Computed values

At the HSE06 level, MgScAg₂ [Fm3̄m, No. 225] shows a DOS near EF (about ±0.2 eV) of 0.550 states/eV per atom and a Fermi-surface average of vF of 6.484 10⁵ m/s.
According to WC, VMo₄ [R3̄m, No. 166] has a DOS near EF (about ±0.2 eV) of 0.549 states/eV per atom.